At the r2SCAN level, monoclinic InNaMg2Se4 (space group #8) shows an effective mass of electrons of 0.22 m0.